| Formula | System | Theory | Remark | Result |
|---|---|---|---|---|
| gaseous CoCp(CO)(SMe2) | name: carbonyl(cyclopentadienyl)(dimethyl sulfide)cobalt | ωB97X-D3(BJ) | a ground state's spin is unsure | Hirshfeld charge on the Co atom -0.07 e; Hirshfeld charge on the cyclopentadienyl ligand -0.07 e; Hirshfeld charge on the carbonyl ligand -0.11 e; Hirshfeld charge on the dimethyl sulfide ligand 0.24 e |
| lead adatom on tungsten (110) | - | r2SCAN+rVV10 | - | distance to the nearest W atom (at its lowest site) 2.87 Å; height above the clean surface's outermost atom (at its lowest site) 2.35 Å; Bader charge (at its lowest site) 0.05 e; magnitude of its Hirshfeld spin moment (at its lowest site) 0.00 μB |
| H2O* → OH* + H* on Mo(321) precovered with 3.0 (CH3)3CN/nm² | 1.67 nm² cell | harmonic transition-state theory on RPBE//rev-vdW-DF2 | the layer has a lower arrangement that the search missed; counts from the reactant's rearranged layer; the top may be too high, as its layer is in a higher form than the reactant's; the search may have missed a lower arrangement of the layer | log10 of the backward rate constant in s⁻¹ (300 °C, per site at unit coverages) -7.1 |
| hydroxylated monoclinic HfO2(001) surface (7.6 bridging OH/nm²) | N atom (in C12H29N3Ta; bonded to C and Ta) of the adsorbed product of the step O-H* + Ta(NtBu)(NEt2)3 → O-Ta(NtBu)(NEt2)2* + HNEt2, coverage 0.95 per nm² | r2SCAN on r2SCAN+rVV10 geometries | the product may have lower forms | Bader charge of N (ground state) -1.23 e; Bader charge of N (with the core hole, counting its charge) -1.12 e; adsorbate's gain of Bader electrons with the core hole (which overstates the charge transfer) 0.21 |
| amorphous In-Zn-O with In:Zn = 1:3 | In atom (bonded to 6 O; 3.23 Å from the defect) at an O vacancy holding two H (charge 0; as two H on metals; the missing O was bonded to 1 In and 3 Zn; nearest metals In at 2.0 Å, Zn at 2.1 Å, Zn at 2.1 Å, Zn at 2.3 Å and In at 3.3 Å) | r2SCAN meta-GGA | such values missed their lab check, which had only other elements; a learned potential made the glass | quadrupole coupling C_Q of ¹¹⁵In 192 MHz; field-gradient asymmetry η 0.77 |
| In-Ga-Zn oxide (amorphous, 3:1:1 metal atomic ratio) | O atom (neighbours Ga at 2.04 Å (which has 5 O), In at 2.14 Å (5 O), Zn at 2.18 Å (4 O), In at 2.29 Å (6 O); 2.96 Å from the defect) at an O vacancy (charge +2; the missing O was bonded to 4 In; nearest metals In at 2.2 Å, In at 2.6 Å, In at 2.7 Å, In at 3.1 Å and In at 3.6 Å) | r2SCAN with half a core hole | such values missed their lab check; a learned potential made the glass | shift of the onset of the O K-edge absorption (relative to the same atom without the defect) -0.17 eV; shift of the centroid of the O K-edge absorption (relative to the same atom without the defect) -0.44 eV |
| polar orthorhombic (Pca21) ZrO2 with Gd on 12.5% of the cation sites and compensating vacancies on 3.12% of the O sites | clamped to the polar phase's (001) plane at 0% biaxial strain, in its own lowest orientation, one quasi-random Zr28Gd4O62 cell | r2SCAN+rVV10 | - | volume per cation site 34.94 Å³; mean in-plane stress (positive if tensile) 0.0 GPa |
| SiH2I–I bond-breaking step SiH2I2* → SiH2I* + I* on Ni-terminated δ-Ni2Si(100) (b < a < c) with 13.4 Si nm⁻² preadsorbed | 1.05 nm² cell | harmonic transition-state theory on optB88-vdW//rev-vdW-DF2 | the same calculation in rev-vdW-DF2 missed its lab check on clean surfaces' barriers; the surface itself rearranges; the saddle is mainly another motion than the bond's breaking | log10 of the forward rate constant in s⁻¹ (200 °C) 8.8; log10 of the forward rate constant in s⁻¹ (300 °C) 9.4; log10 of the forward rate constant in s⁻¹ (400 °C) 9.8; log10 of the backward rate constant in s⁻¹ (300 °C, per site at unit coverages) -3.5; log10 of the reaction probability per collision from the gas (300 °C) -1.4 |